Calculated properties

Task: estimate the hybrid DFT (HSE06) result for an Al dopant on a Co site in YCo3Cu2 (space group No. 191) (1 out of 18).
Answer: density of states N(E) averaged over approximately E_F ± 0.4 eV 0.274 states/eV per atom, spin polarization P close to the Fermi level 11.06 %, net spin magnetic moment per cell 25.5 μ_B and largest local magnetic moment (spin contribution) 1.886 μ_B

Task: estimate the vdW-DF2 result for CaSnSeS (space group No. 119).
Answer: formation energy -1.41 eV atom⁻¹

Task: estimate the hybrid DFT (HSE06) result for a (001)-oriented surface of Ba2Se3 (space group No. 2) (film thickness 6.5 Å).
Answer: electron affinity 1.89 eV

Q: What does hybrid DFT (HSE06) give for an Ir dopant on a Be site in B3 BeS (1 out of 27)?
A: The substitution energy E_sub is 4.34 eV.